* bare TiN(100) versus amorphous SiO2 with 4.1 OH per nm², initial uptake of dicarbonyl(methylcyclopentadienyl)(nitrosyl)molybdenum after the inhibitor butanethiol (100 Pa; a layer with a one-molecule gap in each cell wherever it stays), precursor at 10 Pa: transition-state theory on rev-vdW-DF2//r²SCAN+rVV10 (no better than guessing on published processes) (remark: this method missed its lab check on sticking probabilities; first steps on ideal surfaces, not a film's selectivity; one patch of a glass that a learned potential made; the limits are for a further step that takes 1 s or no time; the slab has a lower form; this approach missed its lab check on selectivity; uptake on TiN(100) is rough) lower limit of log10 of the uptake rate on TiN(100) over that on SiO2 (250 °C) -12.9, lower limit of log10 of the uptake rate on TiN(100) over that on SiO2 (350 °C) -12.2, upper limit of log10 of the uptake rate on TiN(100) over that on SiO2 (250 °C) -11.7, upper limit of log10 of the uptake rate on TiN(100) over that on SiO2 (350 °C) -10.2